DFT-r2SCAN gives a Cr(Si) center in high-pressure clinoenstatite (MgSiO3) (on 1 of 8 sublattice sites) a total spin moment ms of the cell of 2 Bohr magnetons.

DFT (LDA) predicts that a Cl(Se) center in LiCu2TaSe4 (P-42m) (on 1 of 16 sublattice sites) has a total spin moment ms of the cell of 1 Bohr magnetons and a maximum site-projected spin moment of 0.470 Bohr magnetons.

DFT-HSE06 predicts that a Zn(In) center in In2BP3 (I-4m2) (on 1 of 10 sublattice sites) (remark: doubtful) has a total spin moment ms of the cell of 0.250 Bohr magnetons and a maximum site-projected spin moment of 0.037 Bohr magnetons.

r2SCAN+D3(BJ) gives a Na(Ca) center in Ca2SnO4 (Pbam) (on 1 of 8 sublattice sites) a total spin moment ms of the cell of 1 Bohr magnetons and a maximum site-projected spin moment of 0.161 Bohr magnetons.